First-principles data

Formula & System & Functional & Remark & Orders of magnitude by which uptake on Mo(110) is faster than on InGaZnO4 at 250 °C & Orders of magnitude by which uptake on Mo(110) is faster than on InGaZnO4 at 350 °C \\
\hline
bare Mo(110) versus amorphous InGaZnO4 with 6.9 OH per nm² & initial uptake of bis(ethylbenzene)molybdenum with no inhibitor, precursor at 10 Pa & transition-state theory on r2SCAN+rVV10 (no better than guessing on published processes) & this method missed its lab check on sticking probabilities; first steps on ideal surfaces, not a film's selectivity; one patch of a glass that a learned potential made; the slab has a lower form; this approach missed its lab check on selectivity; uptake on InGaZnO4 may be too low; uptake on Mo(110) may be too high & 7.5 & 7.0 \\